First-principles data

MgSiTe₃ (R3m), sheet, 3 layers thick by rVV10 (remark: doubtful) => workfunction 5.72 eV
Mo (Im-3m), (001) surface, 7.9 Å film by PBE => workfunction 3.94 eV; vs measured: work function 4.4 eV (single crystal, (001) face)
W3Mo (Cmmm), (010) surface, 6.7 Å film by WC => workfunction 5.05 eV
ordered PtGe₀.₅Si₀.₅, (100) film, roughly 7 angstroms thick, using the ordered phase's crystallographic axes by HSE03 (remark: doubtful: this k-mesh is coarse for a metal) => workfunction 4.97 eV